First-principles data

## Ag4 Ni1 Y5 (space group P4/mmm)
r2SCAN results
plasma frequency: 4.79 eV
rms Fermi velocity: 5.62 ×10⁵ m/s
resistivity times mean free path: 12.5 ×10⁻¹⁶ Ω m²
lowest plasma frequency: 4.53 eV
highest plasma frequency: 4.91 eV
resistivity times mean free path along best axis: 11.5 ×10⁻¹⁶ Ω m²

## Mg2 P1 Pd4 Pt2 (space group I4/mmm)
r2SCAN results
plasma frequency: 3.90 eV
rms Fermi velocity: 4.88 ×10⁵ m/s
resistivity times mean free path: 17.1 ×10⁻¹⁶ Ω m²
lowest plasma frequency: 3.78 eV
highest plasma frequency: 3.97 eV
resistivity times mean free path along best axis: 17.1 ×10⁻¹⁶ Ω m²

## Co1 Rh1 V1 (space group Cm)
r2SCAN results
plasma frequency: 3.40 eV
rms Fermi velocity: 2.90 ×10⁵ m/s
resistivity times mean free path: 13.5 ×10⁻¹⁶ Ω m²
lowest plasma frequency: 3.00 eV
highest plasma frequency: 3.62 eV
resistivity times mean free path along best axis: 12.2 ×10⁻¹⁶ Ω m²

## In4 Mg1 Te8 Y3 (space group R-3m)
r2SCAN+rVV10 results
plasma frequency: 1.78 eV
rms Fermi velocity: 4.48 ×10⁵ m/s
resistivity times mean free path: 74.3 ×10⁻¹⁶ Ω m²
lowest plasma frequency: 1.72 eV
highest plasma frequency: 1.88 eV
resistivity times mean free path along best axis: 69.9 ×10⁻¹⁶ Ω m²

## As4 Cu8 Sr1 (space group I4/m)
r2SCAN results
plasma frequency: 3.25 eV
rms Fermi velocity: 4.77 ×10⁵ m/s
resistivity times mean free path: 23.2 ×10⁻¹⁶ Ω m²
lowest plasma frequency: 2.33 eV
highest plasma frequency: 4.57 eV
resistivity times mean free path along best axis: 12.3 ×10⁻¹⁶ Ω m²

## Co6 P5 Sc3 (space group Pmmn)
r2SCAN results
plasma frequency: 2.37 eV
rms Fermi velocity: 2.40 ×10⁵ m/s
resistivity times mean free path: 22.5 ×10⁻¹⁶ Ω m²
lowest plasma frequency: 1.79 eV
highest plasma frequency: 3.05 eV
resistivity times mean free path along best axis: 14.3 ×10⁻¹⁶ Ω m²

## Sc3 Si2 (space group P4/mbm)
r2SCAN results
plasma frequency: 2.62 eV
rms Fermi velocity: 2.61 ×10⁵ m/s
resistivity times mean free path: 20.5 ×10⁻¹⁶ Ω m²
lowest plasma frequency: 2.27 eV
highest plasma frequency: 2.79 eV
resistivity times mean free path along best axis: 18.5 ×10⁻¹⁶ Ω m²

## Hf3ZrPt4 (space group Pm)
r2SCAN results
plasma frequency: 3.18 eV
rms Fermi velocity: 3.50 ×10⁵ m/s
resistivity times mean free path: 18.3 ×10⁻¹⁶ Ω m²
lowest plasma frequency: 2.87 eV
highest plasma frequency: 3.62 eV
resistivity times mean free path along best axis: 14.9 ×10⁻¹⁶ Ω m²

## In1 Ni1 Sn3 (space group C2/m)
r2SCAN results
plasma frequency: 4.05 eV
rms Fermi velocity: 6.64 ×10⁵ m/s
resistivity times mean free path: 21.4 ×10⁻¹⁶ Ω m²
lowest plasma frequency: 3.70 eV
highest plasma frequency: 4.42 eV
resistivity times mean free path along best axis: 18.8 ×10⁻¹⁶ Ω m²

## Sr2Ag4SnBi3 (space group P-4m2)
r2SCAN+rVV10 results
plasma frequency: 3.56 eV
rms Fermi velocity: 6.73 ×10⁵ m/s
resistivity times mean free path: 28.3 ×10⁻¹⁶ Ω m²
lowest plasma frequency: 1.72 eV
highest plasma frequency: 4.18 eV
resistivity times mean free path along best axis: 21.2 ×10⁻¹⁶ Ω m²

## Au2 Ba1 Ga1 (space group Pnma)
r2SCAN results
plasma frequency: 2.54 eV
rms Fermi velocity: 4.88 ×10⁵ m/s
resistivity times mean free path: 41.8 ×10⁻¹⁶ Ω m²
lowest plasma frequency: 1.95 eV
highest plasma frequency: 3.18 eV
resistivity times mean free path along best axis: 29.4 ×10⁻¹⁶ Ω m²

## Ni3 Sb2 Se2 (space group C2/m)
r2SCAN results
plasma frequency: 4.01 eV
rms Fermi velocity: 4.25 ×10⁵ m/s
resistivity times mean free path: 14.5 ×10⁻¹⁶ Ω m²
lowest plasma frequency: 3.20 eV
highest plasma frequency: 4.44 eV
resistivity times mean free path along best axis: 12.6 ×10⁻¹⁶ Ω m²